(100)-oriented NpRu<sub>2</sub>Si<sub>2</sub> surface in No. 139, 8.2 Å thick film by DFT (PBEsol) -> density of states within about 0.2 eV of the Fermi level 2.088 states/eV per atom, spin polarisation near the Fermi level 72.42 %
Si<sub>2</sub>Te, 2D sheet by optB86b-vdW -> work function 4.1 eV